Experiment gives ZrB12 (Fm-3m) a superconducting temperature of 5.82 K.
Q: What does anisotropic Eliashberg theory in r2SCAN give for ZrB12 (Fm-3m, No. 225)?
A: The superconducting transition temperature from anisotropic Eliashberg theory with the r2SCAN functional is 5.2 K.

Q: What does anisotropic Eliashberg theory in r2SCAN give for Ti2NbWC4 (P6_3/mmc, No. 194)?
A: The superconducting transition temperature from anisotropic Eliashberg theory with the r2SCAN functional is 4.7 K.